Relaxed structures from a DFT study of these cases:
- a 2-atom Mn cluster on bare C54-TiSi2(001)
- a single Mn adatom on bare C54-TiSi2(001)
- a 3-atom Mn cluster on bare C54-TiSi2(001)
- a 4-atom Mn cluster on bare C54-TiSi2(001)
- a 5-atom Mn cluster on bare C54-TiSi2(001)
- a 6-atom Mn cluster on bare C54-TiSi2(001)

They can include metastable forms and reference structures, such as a clean host or a free molecule. Learned potentials proposed many of the starting structures, and made any amorphous part.

A slab (Mn5Si64Ti32, net moment 3.5 μB), relaxed in r2SCAN+rVV10 with the first 48 atoms held:
101
Lattice="12.5473 0 0 -1.763 12.492 0 0 0 25" pbc="T T F"
Si 4.962 0.254 2
Ti 2.242 0.781 2
Si 12.07 1.307 2
Si 9.447 1.816 2
Ti 6.727 2.342 2
Si 4.008 2.869 2
Si 1.384 3.377 2
Ti 11.212 3.904 2
Si 8.493 4.43 2
Si 5.869 4.938 2
Ti 3.15 5.465 2
Si 0.43 5.992 2
Si 10.354 6.5 2
Ti 7.634 7.027 2
Si 4.915 7.553 2
Si 2.292 8.062 2
Ti -0.428 8.588 2
Si 9.4 9.115 2
Si 6.776 9.623 2
Ti 4.057 10.15 2
Si 1.338 10.676 2
Si -1.286 11.184 2
Ti 8.542 11.711 2
Si 5.822 12.238 2
Ti 0 0 4.127
Si 9.828 0.527 4.127
Si 7.204 1.035 4.127
Ti 4.485 1.562 4.127
Si 1.765 2.088 4.127
Si 11.689 2.596 4.127
Ti 8.97 3.123 4.127
Si 6.25 3.65 4.127
Si 3.627 4.158 4.127
Ti 0.907 4.684 4.127
Si 10.735 5.211 4.127
Si 8.111 5.719 4.127
Ti 5.392 6.246 4.127
Si 2.673 6.773 4.127
Si 0.049 7.281 4.127
Ti 9.877 7.807 4.127
Si 7.158 8.334 4.127
Si 4.534 8.842 4.127
Ti 1.814 9.369 4.127
Si -0.905 9.896 4.127
Si 9.019 10.404 4.127
Ti 6.299 10.93 4.127
Si 3.58 11.457 4.127
Si 0.956 11.965 4.127
Ti -0.878 6.263 6.245
Si 0.902 8.311 6.249
Si 2.739 10.392 6.249
Si 3.537 0.548 6.258
Si 0.916 1.058 6.269
Ti 10.746 1.601 6.301
Si 8.029 2.129 6.296
Si 5.448 2.543 6.311
Ti 2.699 3.116 6.263
Si -0.038 3.678 6.297
Si 9.901 4.186 6.283
Ti 7.177 4.686 6.271
Si 4.478 5.155 6.259
Si 1.85 5.689 6.269
Si 8.929 6.804 6.276
Si 6.329 7.261 6.285
Ti 3.614 7.777 6.312
Si 10.811 8.844 6.306
Ti 8.081 9.369 6.277
Si 5.362 9.909 6.316
Ti 0.037 10.927 6.302
Si 9.857 11.459 6.305
Si 7.257 11.917 6.271
Ti 4.519 12.479 6.296
Ti 8.551 0.734 8.341
Si 11.309 0.281 8.388
Si 3.175 1.758 8.399
Ti 4.952 3.828 8.424
Si 2.203 4.447 8.386
Si -0.437 5.002 8.413
Ti 9.448 5.558 8.431
Si 6.678 6.011 8.405
Si 4.103 6.279 8.376
Ti 1.421 6.997 8.392
Si 11.262 7.543 8.425
Si 8.609 8.057 8.401
Ti 5.727 8.512 8.414
Si 3.065 9.232 8.373
Si 0.536 9.443 8.359
Ti 2.188 11.686 8.361
Si -0.389 12.374 8.382
Si 5.748 1.2 8.515
Ti 0.428 2.371 8.456
Si 10.328 3.071 8.463
Si 7.684 3.583 8.51
Ti 10.411 10.201 8.46
Si 4.83 11.135 8.483
Si 7.575 10.388 8.587
Mn 7.33 1.966 10.252
Mn 8.725 11.544 10.313
Mn 10.166 1.571 10.436
Mn 6.17 11.751 10.436
Mn 0.194 0.205 10.486

A slab (Mn5Si64Ti32, net moment 7.3 μB), relaxed in r2SCAN+rVV10 with the first 48 atoms held:
101
Lattice="12.5473 0 0 -1.763 12.492 0 0 0 25" pbc="T T F"
Si 4.962 0.254 2
Ti 2.242 0.781 2
Si 12.07 1.307 2
Si 9.447 1.816 2
Ti 6.727 2.342 2
Si 4.008 2.869 2
Si 1.384 3.377 2
Ti 11.212 3.904 2
Si 8.493 4.43 2
Si 5.869 4.938 2
Ti 3.15 5.465 2
Si 0.43 5.992 2
Si 10.354 6.5 2
Ti 7.634 7.027 2
Si 4.915 7.553 2
Si 2.292 8.062 2
Ti -0.428 8.588 2
Si 9.4 9.115 2
Si 6.776 9.623 2
Ti 4.057 10.15 2
Si 1.338 10.676 2
Si -1.286 11.184 2
Ti 8.542 11.711 2
Si 5.822 12.238 2
Ti 0 0 4.127
Si 9.828 0.527 4.127
Si 7.204 1.035 4.127
Ti 4.485 1.562 4.127
Si 1.765 2.088 4.127
Si 11.689 2.596 4.127
Ti 8.97 3.123 4.127
Si 6.25 3.65 4.127
Si 3.627 4.158 4.127
Ti 0.907 4.684 4.127
Si 10.735 5.211 4.127
Si 8.111 5.719 4.127
Ti 5.392 6.246 4.127
Si 2.673 6.773 4.127
Si 0.049 7.281 4.127
Ti 9.877 7.807 4.127
Si 7.158 8.334 4.127
Si 4.534 8.842 4.127
Ti 1.814 9.369 4.127
Si -0.905 9.896 4.127
Si 9.019 10.404 4.127
Ti 6.299 10.93 4.127
Si 3.58 11.457 4.127
Si 0.956 11.965 4.127
Ti 6.273 0 6.234
Si 8.053 2.039 6.249
Ti -0.882 6.246 6.228
Si 2.731 10.452 6.248
Si 3.534 0.565 6.274
Si 0.912 1.072 6.296
Ti 10.758 1.544 6.31
Si 5.428 2.551 6.279
Ti 2.705 3.133 6.277
Si -0.027 3.662 6.312
Si 9.902 4.137 6.294
Ti 7.172 4.67 6.327
Si 4.484 5.194 6.254
Si 1.852 5.681 6.3
Si 8.932 6.811 6.3
Si 6.3 7.298 6.254
Ti 3.612 7.821 6.326
Si 0.882 8.354 6.293
Si 10.811 8.83 6.312
Ti 8.08 9.359 6.276
Si 5.356 9.941 6.279
Ti 0.025 10.949 6.312
Si 9.871 11.422 6.297
Si 7.25 11.927 6.274
Si 11.268 0.121 8.397
Ti 8.546 0.716 8.403
Si 5.857 1.233 8.421
Si 3.203 1.842 8.399
Si 7.71 3.151 8.363
Ti 5.041 3.877 8.368
Si -0.431 5.018 8.354
Ti 9.357 5.463 8.41
Si 6.656 6.201 8.377
Si 4.127 6.291 8.377
Ti 1.428 7.027 8.41
Si 11.215 7.475 8.354
Ti 5.743 8.615 8.369
Si 3.075 9.34 8.361
Si 7.582 10.648 8.399
Si 4.924 11.258 8.421
Ti 2.235 11.775 8.401
Si -0.489 12.377 8.395
Ti 0.41 2.4 8.486
Si 10.232 2.866 8.46
Si 2.349 4.349 8.52
Si 8.434 8.146 8.522
Si 0.553 9.619 8.457
Ti 10.375 10.095 8.486
Mn 10.873 4.332 10.34
Mn -0.09 8.159 10.341
Mn 0.947 5.216 10.369
Mn 9.836 7.272 10.369
Mn -0.882 6.245 11.967

A slab (Mn5Si64Ti32, net moment 14.6 μB), relaxed in r2SCAN+rVV10 with the first 48 atoms held:
101
Lattice="12.5473 0 0 -1.763 12.492 0 0 0 25" pbc="T T F"
Si 4.962 0.254 2
Ti 2.242 0.781 2
Si 12.07 1.307 2
Si 9.447 1.816 2
Ti 6.727 2.342 2
Si 4.008 2.869 2
Si 1.384 3.377 2
Ti 11.212 3.904 2
Si 8.493 4.43 2
Si 5.869 4.938 2
Ti 3.15 5.465 2
Si 0.43 5.992 2
Si 10.354 6.5 2
Ti 7.634 7.027 2
Si 4.915 7.553 2
Si 2.292 8.062 2
Ti -0.428 8.588 2
Si 9.4 9.115 2
Si 6.776 9.623 2
Ti 4.057 10.15 2
Si 1.338 10.676 2
Si -1.286 11.184 2
Ti 8.542 11.711 2
Si 5.822 12.238 2
Ti 0 0 4.127
Si 9.828 0.527 4.127
Si 7.204 1.035 4.127
Ti 4.485 1.562 4.127
Si 1.765 2.088 4.127
Si 11.689 2.596 4.127
Ti 8.97 3.123 4.127
Si 6.25 3.65 4.127
Si 3.627 4.158 4.127
Ti 0.907 4.684 4.127
Si 10.735 5.211 4.127
Si 8.111 5.719 4.127
Ti 5.392 6.246 4.127
Si 2.673 6.773 4.127
Si 0.049 7.281 4.127
Ti 9.877 7.807 4.127
Si 7.158 8.334 4.127
Si 4.534 8.842 4.127
Ti 1.814 9.369 4.127
Si -0.905 9.896 4.127
Si 9.019 10.404 4.127
Ti 6.299 10.93 4.127
Si 3.58 11.457 4.127
Si 0.956 11.965 4.127
Si 0.906 1.081 6.242
Ti 2.692 3.126 6.234
Si 2.733 10.408 6.245
Ti 6.26 -0.001 6.288
Si 3.533 0.578 6.271
Ti 10.759 1.574 6.349
Si 8.015 2.126 6.273
Si 5.453 2.554 6.3
Si -0.042 3.692 6.277
Si 9.905 4.167 6.295
Ti 7.178 4.678 6.274
Si 4.479 5.147 6.253
Si 1.864 5.668 6.272
Ti -0.871 6.257 6.267
Si 8.949 6.804 6.298
Si 6.323 7.248 6.285
Ti 3.617 7.78 6.329
Si 0.913 8.303 6.255
Si 10.83 8.798 6.284
Ti 8.081 9.369 6.284
Si 5.364 9.941 6.318
Ti 0.04 10.931 6.312
Si 9.836 11.481 6.283
Si 7.263 11.923 6.274
Ti 8.463 0.751 8.344
Ti 2.126 11.706 8.344
Si -0.429 12.468 8.346
Si 3.13 1.892 8.431
Ti 0.424 2.395 8.413
Ti 5.003 3.831 8.426
Si 2.282 4.366 8.412
Si -0.365 4.976 8.4
Ti 9.467 5.544 8.419
Si 6.704 6.017 8.425
Si 4.175 6.261 8.371
Ti 1.502 6.99 8.38
Si 8.373 7.99 8.44
Ti 5.719 8.546 8.383
Si 3.043 9.293 8.378
Si 0.54 9.393 8.391
Ti 10.429 10.153 8.37
Si 11.45 0.225 8.525
Si 5.619 1.183 8.504
Si 10.32 3.066 8.505
Si 7.733 3.549 8.503
Si 11.388 7.449 8.53
Si 7.622 10.469 8.528
Si 4.819 11.169 8.498
Mn 7.193 1.904 10.178
Mn 9.932 8.439 10.239
Mn 10.061 1.34 10.274
Mn 6.401 11.667 10.309
Mn 9.101 11.195 10.398

A slab (Mn5Si64Ti32, net moment 9.1 μB), relaxed in r2SCAN+rVV10 with the first 48 atoms held:
101
Lattice="12.5473 0 0 -1.763 12.492 0 0 0 25" pbc="T T F"
Si 4.962 0.254 2
Ti 2.242 0.781 2
Si 12.07 1.307 2
Si 9.447 1.816 2
Ti 6.727 2.342 2
Si 4.008 2.869 2
Si 1.384 3.377 2
Ti 11.212 3.904 2
Si 8.493 4.43 2
Si 5.869 4.938 2
Ti 3.15 5.465 2
Si 0.43 5.992 2
Si 10.354 6.5 2
Ti 7.634 7.027 2
Si 4.915 7.553 2
Si 2.292 8.062 2
Ti -0.428 8.588 2
Si 9.4 9.115 2
Si 6.776 9.623 2
Ti 4.057 10.15 2
Si 1.338 10.676 2
Si -1.286 11.184 2
Ti 8.542 11.711 2
Si 5.822 12.238 2
Ti 0 0 4.127
Si 9.828 0.527 4.127
Si 7.204 1.035 4.127
Ti 4.485 1.562 4.127
Si 1.765 2.088 4.127
Si 11.689 2.596 4.127
Ti 8.97 3.123 4.127
Si 6.25 3.65 4.127
Si 3.627 4.158 4.127
Ti 0.907 4.684 4.127
Si 10.735 5.211 4.127
Si 8.111 5.719 4.127
Ti 5.392 6.246 4.127
Si 2.673 6.773 4.127
Si 0.049 7.281 4.127
Ti 9.877 7.807 4.127
Si 7.158 8.334 4.127
Si 4.534 8.842 4.127
Ti 1.814 9.369 4.127
Si -0.905 9.896 4.127
Si 9.019 10.404 4.127
Ti 6.299 10.93 4.127
Si 3.58 11.457 4.127
Si 0.956 11.965 4.127
Ti 6.274 0 6.236
Si 4.478 5.201 6.246
Si 6.306 7.291 6.246
Si 3.533 0.561 6.263
Si 0.922 1.065 6.283
Ti 10.76 1.534 6.274
Si 8.052 2.048 6.253
Si 5.429 2.556 6.266
Ti 2.71 3.127 6.261
Si -0.028 3.645 6.308
Si 9.905 4.145 6.316
Ti 7.176 4.667 6.322
Si 1.832 5.691 6.334
Ti -0.882 6.246 6.269
Si 8.952 6.801 6.334
Ti 3.608 7.825 6.322
Si 0.879 8.347 6.316
Si 10.813 8.847 6.308
Ti 8.074 9.365 6.261
Si 5.356 9.935 6.266
Si 2.732 10.444 6.253
Ti 0.024 10.958 6.274
Si 9.862 11.427 6.283
Si 7.251 11.931 6.263
Si 11.26 0.146 8.377
Ti 8.516 0.696 8.405
Si 5.859 1.274 8.398
Si 3.236 1.835 8.376
Si 10.194 2.79 8.394
Si 7.688 3.159 8.388
Ti 5.072 3.897 8.362
Si -0.416 4.965 8.408
Si 6.659 6.171 8.37
Si 4.125 6.322 8.37
Si 11.201 7.527 8.408
Ti 5.712 8.595 8.362
Si 3.096 9.334 8.388
Si 0.59 9.702 8.394
Si 7.548 10.657 8.376
Si 4.925 11.217 8.398
Ti 2.268 11.796 8.405
Si -0.476 12.346 8.377
Ti 0.423 2.358 8.497
Si 2.422 4.358 8.466
Ti 9.421 5.475 8.476
Ti 1.364 7.017 8.476
Si 8.363 8.134 8.466
Ti 10.361 10.134 8.497
Mn 11.101 3.751 10.364
Mn 1.063 4.533 10.425
Mn 9.721 7.958 10.425
Mn -0.318 8.742 10.365
Mn -0.881 6.246 10.56

A slab (Mn5Si64Ti32, net moment 7 μB), relaxed in r2SCAN+rVV10 with the first 48 atoms held:
101
Lattice="12.5473 0 0 -1.763 12.492 0 0 0 25" pbc="T T F"
Si 4.962 0.254 2
Ti 2.242 0.781 2
Si 12.07 1.307 2
Si 9.447 1.816 2
Ti 6.727 2.342 2
Si 4.008 2.869 2
Si 1.384 3.377 2
Ti 11.212 3.904 2
Si 8.493 4.43 2
Si 5.869 4.938 2
Ti 3.15 5.465 2
Si 0.43 5.992 2
Si 10.354 6.5 2
Ti 7.634 7.027 2
Si 4.915 7.553 2
Si 2.292 8.062 2
Ti -0.428 8.588 2
Si 9.4 9.115 2
Si 6.776 9.623 2
Ti 4.057 10.15 2
Si 1.338 10.676 2
Si -1.286 11.184 2
Ti 8.542 11.711 2
Si 5.822 12.238 2
Ti 0 0 4.127
Si 9.828 0.527 4.127
Si 7.204 1.035 4.127
Ti 4.485 1.562 4.127
Si 1.765 2.088 4.127
Si 11.689 2.596 4.127
Ti 8.97 3.123 4.127
Si 6.25 3.65 4.127
Si 3.627 4.158 4.127
Ti 0.907 4.684 4.127
Si 10.735 5.211 4.127
Si 8.111 5.719 4.127
Ti 5.392 6.246 4.127
Si 2.673 6.773 4.127
Si 0.049 7.281 4.127
Ti 9.877 7.807 4.127
Si 7.158 8.334 4.127
Si 4.534 8.842 4.127
Ti 1.814 9.369 4.127
Si -0.905 9.896 4.127
Si 9.019 10.404 4.127
Ti 6.299 10.93 4.127
Si 3.58 11.457 4.127
Si 0.956 11.965 4.127
Ti 6.274 0 6.235
Si 8.056 2.037 6.243
Ti -0.882 6.246 6.229
Si 2.728 10.455 6.243
Si 3.532 0.567 6.27
Si 0.913 1.069 6.292
Ti 10.759 1.543 6.317
Si 5.429 2.55 6.276
Ti 2.704 3.134 6.277
Si -0.028 3.664 6.307
Si 9.905 4.134 6.286
Ti 7.173 4.669 6.331
Si 4.487 5.194 6.251
Si 1.855 5.68 6.291
Si 8.928 6.812 6.291
Si 6.297 7.298 6.251
Ti 3.612 7.822 6.331
Si 0.879 8.357 6.285
Si 10.812 8.827 6.307
Ti 8.08 9.358 6.277
Si 5.355 9.942 6.276
Ti 0.025 10.949 6.319
Si 9.871 11.424 6.293
Si 7.253 11.925 6.271
Si 11.272 0.107 8.397
Ti 8.55 0.713 8.404
Si 5.853 1.232 8.423
Si 3.209 1.839 8.396
Si 7.706 3.137 8.357
Ti 5.042 3.874 8.369
Si -0.427 5.013 8.357
Ti 9.362 5.464 8.397
Si 6.656 6.207 8.38
Si 4.128 6.285 8.38
Ti 1.422 7.028 8.396
Si 11.21 7.479 8.357
Ti 5.743 8.618 8.37
Si 3.079 9.354 8.357
Si 7.577 10.651 8.396
Si 4.93 11.26 8.423
Ti 2.233 11.778 8.402
Si -0.49 12.388 8.397
Ti 0.407 2.399 8.476
Si 10.231 2.881 8.465
Si 2.341 4.356 8.518
Si 8.442 8.137 8.52
Si 0.554 9.608 8.464
Ti 10.377 10.095 8.476
Mn 10.865 4.347 10.344
Mn -0.082 8.143 10.344
Mn 0.951 5.237 10.373
Mn 9.833 7.253 10.373
Mn -0.882 6.245 11.982

A slab (Mn5Si64Ti32, net moment 0.3 μB), relaxed in r2SCAN+rVV10 with the first 48 atoms held:
101
Lattice="12.5473 0 0 -1.763 12.492 0 0 0 25" pbc="T T F"
Si 4.962 0.254 2
Ti 2.242 0.781 2
Si 12.07 1.307 2
Si 9.447 1.816 2
Ti 6.727 2.342 2
Si 4.008 2.869 2
Si 1.384 3.377 2
Ti 11.212 3.904 2
Si 8.493 4.43 2
Si 5.869 4.938 2
Ti 3.15 5.465 2
Si 0.43 5.992 2
Si 10.354 6.5 2
Ti 7.634 7.027 2
Si 4.915 7.553 2
Si 2.292 8.062 2
Ti -0.428 8.588 2
Si 9.4 9.115 2
Si 6.776 9.623 2
Ti 4.057 10.15 2
Si 1.338 10.676 2
Si -1.286 11.184 2
Ti 8.542 11.711 2
Si 5.822 12.238 2
Ti 0 0 4.127
Si 9.828 0.527 4.127
Si 7.204 1.035 4.127
Ti 4.485 1.562 4.127
Si 1.765 2.088 4.127
Si 11.689 2.596 4.127
Ti 8.97 3.123 4.127
Si 6.25 3.65 4.127
Si 3.627 4.158 4.127
Ti 0.907 4.684 4.127
Si 10.735 5.211 4.127
Si 8.111 5.719 4.127
Ti 5.392 6.246 4.127
Si 2.673 6.773 4.127
Si 0.049 7.281 4.127
Ti 9.877 7.807 4.127
Si 7.158 8.334 4.127
Si 4.534 8.842 4.127
Ti 1.814 9.369 4.127
Si -0.905 9.896 4.127
Si 9.019 10.404 4.127
Ti 6.299 10.93 4.127
Si 3.58 11.457 4.127
Si 0.956 11.965 4.127
Si 7.978 2.148 6.207
Si 5.434 2.536 6.246
Ti 2.705 3.131 6.236
Si 9.832 4.175 6.227
Si 4.487 5.189 6.241
Si 2.626 10.48 6.235
Si 7.002 12 6.152
Ti 6.233 0.014 6.287
Si 3.499 0.599 6.268
Ti 10.682 1.616 6.293
Si 0.06 3.613 6.253
Ti 7.187 4.667 6.275
Ti -0.859 6.204 6.344
Si 8.976 6.775 6.277
Si 6.296 7.274 6.266
Si 10.824 8.799 6.3
Ti 0.006 10.968 6.265
Si 9.998 11.487 6.28
Si 0.897 1.024 6.408
Si 1.856 5.699 6.353
Ti 3.594 7.826 6.394
Si 0.871 8.389 6.356
Ti 8.047 9.433 6.421
Si 5.39 9.951 6.395
Mn 8.619 0.875 7.972
Mn 11.137 3.562 8.035
Si 8.307 11.521 7.975
Ti 5.19 3.83 8.331
Si 6.746 6.03 8.316
Si 3.664 9.814 8.252
Si 3.354 1.933 8.359
Si 7.86 3.147 8.444
Ti 9.408 5.392 8.421
Si 4.233 6.207 8.414
Ti 10.373 10.129 8.439
Ti 2.285 11.885 8.387
Mn 11.713 0.596 8.535
Si 6.129 1.288 8.541
Ti 0.74 2.609 8.536
Si 2.513 4.43 8.465
Ti 1.403 7.071 8.463
Si 11.106 7.563 8.492
Si 8.611 7.908 8.467
Ti 5.815 8.415 8.495
Si 0.595 9.791 8.45
Si -0.337 12.194 8.598
Ti 5.71 11.401 8.714
Si -0.444 5.403 8.917
Si 7.733 9.807 9.552
Mn 9.845 2.421 9.665
Si 3.503 7.96 9.671
Si 7.816 1.029 10.311
Mn 8.143 12.251 10.295

A slab (Mn5Si64Ti32, net moment 14.9 μB), relaxed in RPBE with the first 48 atoms held:
101
Lattice="12.5473 0 0 -1.763 12.492 0 0 0 25" pbc="T T F"
Si 4.962 0.254 2
Ti 2.242 0.781 2
Si 12.07 1.307 2
Si 9.447 1.816 2
Ti 6.727 2.342 2
Si 4.008 2.869 2
Si 1.384 3.377 2
Ti 11.212 3.904 2
Si 8.493 4.43 2
Si 5.869 4.938 2
Ti 3.15 5.465 2
Si 0.43 5.992 2
Si 10.354 6.5 2
Ti 7.634 7.027 2
Si 4.915 7.553 2
Si 2.292 8.062 2
Ti -0.428 8.588 2
Si 9.4 9.115 2
Si 6.776 9.623 2
Ti 4.057 10.15 2
Si 1.338 10.676 2
Si -1.286 11.184 2
Ti 8.542 11.711 2
Si 5.822 12.238 2
Ti 0 0 4.127
Si 9.828 0.527 4.127
Si 7.204 1.035 4.127
Ti 4.485 1.562 4.127
Si 1.765 2.088 4.127
Si 11.689 2.596 4.127
Ti 8.97 3.123 4.127
Si 6.25 3.65 4.127
Si 3.627 4.158 4.127
Ti 0.907 4.684 4.127
Si 10.735 5.211 4.127
Si 8.111 5.719 4.127
Ti 5.392 6.246 4.127
Si 2.673 6.773 4.127
Si 0.049 7.281 4.127
Ti 9.877 7.807 4.127
Si 7.158 8.334 4.127
Si 4.534 8.842 4.127
Ti 1.814 9.369 4.127
Si -0.905 9.896 4.127
Si 9.019 10.404 4.127
Ti 6.299 10.93 4.127
Si 3.58 11.457 4.127
Si 0.956 11.965 4.127
Si 3.538 0.567 6.309
Si 0.917 1.065 6.286
Si 8.02 2.119 6.305
Si 5.451 2.557 6.346
Ti 2.693 3.126 6.274
Si -0.041 3.688 6.318
Si 9.907 4.16 6.336
Ti 7.181 4.673 6.308
Si 4.472 5.165 6.297
Si 1.86 5.68 6.311
Ti -0.875 6.261 6.305
Si 8.95 6.798 6.334
Si 6.325 7.249 6.325
Ti 3.615 7.786 6.342
Si 0.902 8.315 6.297
Si 10.824 8.807 6.318
Ti 8.081 9.371 6.322
Si 2.739 10.405 6.283
Ti 0.038 10.931 6.337
Si 9.839 11.481 6.318
Si 7.258 11.929 6.303
Ti 4.498 12.487 6.326
Ti 10.761 1.573 6.375
Si 5.368 9.934 6.358
Ti 8.483 0.749 8.424
Si 4.154 6.315 8.437
Si 3.057 9.26 8.434
Ti 10.373 10.144 8.447
Ti 2.154 11.704 8.435
Si -0.439 12.419 8.42
Si 3.149 1.863 8.479
Ti 0.447 2.389 8.487
Ti 4.982 3.845 8.503
Si 2.274 4.391 8.472
Si -0.372 4.969 8.469
Ti 9.46 5.534 8.498
Si 6.707 6.002 8.495
Ti 1.473 6.997 8.461
Si 8.409 8.007 8.507
Ti 5.733 8.545 8.473
Si 0.526 9.432 8.461
Si 11.412 0.243 8.602
Si 5.669 1.204 8.572
Si 10.333 3.038 8.586
Si 7.71 3.531 8.57
Si 11.349 7.472 8.591
Si 7.613 10.487 8.592
Si 4.852 11.165 8.571
Mn 7.235 1.877 10.234
Mn 9.931 8.46 10.289
Mn 10.028 1.342 10.36
Mn 9.064 11.196 10.441
Mn 6.404 11.68 10.358

A slab (Mn5Si64Ti32, net moment 13.5 μB), relaxed in PBEsol with the first 48 atoms held:
101
Lattice="12.5473 0 0 -1.763 12.492 0 0 0 25" pbc="T T F"
Si 4.962 0.254 2
Ti 2.242 0.781 2
Si 12.07 1.307 2
Si 9.447 1.816 2
Ti 6.727 2.342 2
Si 4.008 2.869 2
Si 1.384 3.377 2
Ti 11.212 3.904 2
Si 8.493 4.43 2
Si 5.869 4.938 2
Ti 3.15 5.465 2
Si 0.43 5.992 2
Si 10.354 6.5 2
Ti 7.634 7.027 2
Si 4.915 7.553 2
Si 2.292 8.062 2
Ti -0.428 8.588 2
Si 9.4 9.115 2
Si 6.776 9.623 2
Ti 4.057 10.15 2
Si 1.338 10.676 2
Si -1.286 11.184 2
Ti 8.542 11.711 2
Si 5.822 12.238 2
Ti 0 0 4.127
Si 9.828 0.527 4.127
Si 7.204 1.035 4.127
Ti 4.485 1.562 4.127
Si 1.765 2.088 4.127
Si 11.689 2.596 4.127
Ti 8.97 3.123 4.127
Si 6.25 3.65 4.127
Si 3.627 4.158 4.127
Ti 0.907 4.684 4.127
Si 10.735 5.211 4.127
Si 8.111 5.719 4.127
Ti 5.392 6.246 4.127
Si 2.673 6.773 4.127
Si 0.049 7.281 4.127
Ti 9.877 7.807 4.127
Si 7.158 8.334 4.127
Si 4.534 8.842 4.127
Ti 1.814 9.369 4.127
Si -0.905 9.896 4.127
Si 9.019 10.404 4.127
Ti 6.299 10.93 4.127
Si 3.58 11.457 4.127
Si 0.956 11.965 4.127
Si 0.91 1.062 6.247
Si 8.03 2.119 6.25
Ti 2.693 3.127 6.249
Si 2.726 10.415 6.24
Si 7.263 11.916 6.241
Si 3.551 0.558 6.265
Ti 10.77 1.573 6.333
Si 5.44 2.553 6.308
Si -0.032 3.683 6.274
Si 9.894 4.154 6.299
Ti 7.178 4.675 6.273
Si 4.483 5.161 6.251
Si 1.844 5.692 6.264
Ti -0.878 6.263 6.274
Si 8.96 6.797 6.293
Si 6.309 7.26 6.277
Ti 3.611 7.788 6.31
Si 0.91 8.32 6.253
Si 10.815 8.815 6.274
Ti 8.076 9.365 6.272
Si 5.377 9.934 6.316
Ti 0.044 10.933 6.302
Si 9.847 11.479 6.27
Ti 4.499 12.484 6.285
Ti 8.493 0.733 8.306
Si 3.071 9.27 8.348
Si 3.191 1.829 8.388
Ti 0.453 2.382 8.397
Ti 4.972 3.855 8.413
Si 2.238 4.438 8.379
Si -0.393 4.944 8.386
Ti 9.448 5.523 8.412
Si 6.692 6.02 8.4
Si 4.133 6.31 8.354
Ti 1.437 7.008 8.37
Si 8.391 7.998 8.428
Ti 5.733 8.545 8.39
Si 0.522 9.447 8.379
Ti 10.331 10.14 8.37
Ti 2.187 11.708 8.357
Si -0.402 12.425 8.354
Si 11.447 0.231 8.498
Si 5.723 1.221 8.497
Si 10.339 3.041 8.527
Si 7.71 3.478 8.45
Si 11.294 7.511 8.493
Si 7.601 10.476 8.482
Si 4.889 11.173 8.502
Mn 10.034 1.272 10.15
Mn 7.361 1.817 10.065
Mn 9.893 8.543 10.107
Mn 9.032 11.194 10.231
Mn 6.493 11.732 10.176

A slab (Mn5Si64Ti32, net moment 7.1 μB), relaxed in RPBE with the first 48 atoms held:
101
Lattice="12.5473 0 0 -1.763 12.492 0 0 0 25" pbc="T T F"
Si 4.962 0.254 2
Ti 2.242 0.781 2
Si 12.07 1.307 2
Si 9.447 1.816 2
Ti 6.727 2.342 2
Si 4.008 2.869 2
Si 1.384 3.377 2
Ti 11.212 3.904 2
Si 8.493 4.43 2
Si 5.869 4.938 2
Ti 3.15 5.465 2
Si 0.43 5.992 2
Si 10.354 6.5 2
Ti 7.634 7.027 2
Si 4.915 7.553 2
Si 2.292 8.062 2
Ti -0.428 8.588 2
Si 9.4 9.115 2
Si 6.776 9.623 2
Ti 4.057 10.15 2
Si 1.338 10.676 2
Si -1.286 11.184 2
Ti 8.542 11.711 2
Si 5.822 12.238 2
Ti 0 0 4.127
Si 9.828 0.527 4.127
Si 7.204 1.035 4.127
Ti 4.485 1.562 4.127
Si 1.765 2.088 4.127
Si 11.689 2.596 4.127
Ti 8.97 3.123 4.127
Si 6.25 3.65 4.127
Si 3.627 4.158 4.127
Ti 0.907 4.684 4.127
Si 10.735 5.211 4.127
Si 8.111 5.719 4.127
Ti 5.392 6.246 4.127
Si 2.673 6.773 4.127
Si 0.049 7.281 4.127
Ti 9.877 7.807 4.127
Si 7.158 8.334 4.127
Si 4.534 8.842 4.127
Ti 1.814 9.369 4.127
Si -0.905 9.896 4.127
Si 9.019 10.404 4.127
Ti 6.299 10.93 4.127
Si 3.58 11.457 4.127
Si 0.956 11.965 4.127
Ti 6.274 0 6.276
Si 3.531 0.563 6.312
Si 0.922 1.052 6.343
Ti 10.756 1.551 6.344
Si 8.049 2.046 6.288
Si 5.429 2.559 6.312
Ti 2.704 3.138 6.321
Si -0.021 3.646 6.34
Si 9.909 4.124 6.323
Si 4.48 5.199 6.29
Si 1.855 5.686 6.322
Ti -0.882 6.246 6.257
Si 8.929 6.806 6.322
Si 6.304 7.293 6.29
Si 0.875 8.367 6.323
Si 10.805 8.846 6.34
Ti 8.08 9.354 6.321
Si 5.355 9.933 6.312
Si 2.735 10.446 6.287
Ti 0.028 10.941 6.344
Si 9.862 11.44 6.343
Si 7.253 11.929 6.312
Ti 7.178 4.671 6.354
Ti 3.607 7.821 6.354
Si 7.712 3.173 8.429
Ti 5.025 3.88 8.449
Si -0.423 4.991 8.395
Si 6.662 6.179 8.443
Si 4.122 6.312 8.443
Si 11.206 7.501 8.395
Ti 5.759 8.612 8.449
Si 3.073 9.319 8.429
Si 11.264 0.164 8.479
Ti 8.537 0.72 8.482
Si 5.836 1.263 8.477
Si 3.193 1.835 8.468
Ti 9.389 5.466 8.466
Ti 1.395 7.026 8.466
Si 7.592 10.656 8.468
Si 4.948 11.229 8.477
Ti 2.247 11.772 8.482
Si -0.481 12.329 8.478
Ti 0.423 2.395 8.563
Si 10.251 2.852 8.579
Si 2.321 4.382 8.61
Si 8.463 8.11 8.611
Si 0.534 9.639 8.579
Ti 10.361 10.097 8.563
Mn 10.885 4.44 10.352
Mn 0.874 5.321 10.388
Mn 9.91 7.17 10.388
Mn -0.102 8.052 10.352
Mn -0.882 6.246 11.996
